Calculated properties

* ordered In0.375Ga0.375Al0.25N in P3m1, No. 156: revPBE+D3 calculated smallest valence-to-conduction band gap at the same k-point 0.490 eV
* Na2H3CO4F in P21/m: HSE06@PBE calculated smallest valence-to-conduction band gap at the same k-point 7.208 eV